| compound | case | theory | remark | ΔEr (each adsorbed species calculated separately) [eV] |
|---|---|---|---|---|
| surface reaction H2O2(ads) → 2 OH(ads) on Ir(111) with CH2CHCH2 preadsorbed at a coverage of 2.9 nm⁻² | 1.03 nm² of surface per periodic cell | optB88-vdW//rev-vdW-DF2 | not checked against measurements | -2.62 |
| the reaction CHCHCCHCHCHCC* → CHCHCCCHCHCC* + H* on Rh(100) | - | optB88-vdW//rev-vdW-DF2 | not checked against measurements | 0.28 |